[rev-vdW-DF2] tetragonal AgBa₂In₇ (P-4m2, #115), neutral In vacancy (site 4 of 5), pure-element reservoirs, 30-atom supercell (remark: doubtful: it includes the strain energy of another functional's geometry): formation energy = 0.41 eV
[DFT (PBEsol)] TiMnFeAl (F-43m): elastic Debye temperature = 561.8 K
[DFT (PBEsol)] tetragonal Mo₂Ta (P4/mmm, #123), (110) slab, 6.7 Å thick film: surface energy = 3.21 J/m2
[r2SCAN meta-GGA] tetragonal GaMn₂Ta (P4/mmm, #123), Sc incorporated on the Ta sublattice, on 1 of 8 sublattice sites: substitution energy = -0.16 eV